DFT results

α-cristobalite SiO2(101) slab bearing 4.9 single silanols (≡Si-OH) per square nanometer of surface, band of the O-H stretch of weakly hydrogen-bonded OH bonded to Si (the lower in wavenumber of 2 such; 2 modes per cell) at the reacting site before the step O-H* + SiMe3(NEt2) → O-SiMe2(NEt2)* + CH4, lateral cell size 1.6 nm² by DFT (PBEsol) -> mean length of the bonds involved in the stretch 0.985 Å